Calculated properties

formula	space group	theory	mean Bader basin volume (Mg) [Å³]	mean Bader basin volume (Hf) [Å³]	mean Bader basin volume (Ga) [Å³]
MgHf2Ga2	P4/mbm	DFT-r2SCAN	6.2	18.4	25.1